Calculated properties

With DD-r2SCAN, we obtain for the Nb-In pair (Nb_Hf–In_Hf) in monoclinic hafnia in #14 (charge-state-specific ground-state geometry) (remark: not checked against measurements) an Ω_rel for q = -1 with EF at the valence-band maximum of 3.1 Å³ and a relaxation volume of the defect with charge -1, electron chemical potential at the CBM of 1.9 Å³.